CsCaBr2Cl [Cmmm]
functional: PBEsol+D3(BJ)
formation energy referenced to the P4/mbm phases of CsCaCl₃ and CsCaBr₃: -0.907 meV/atom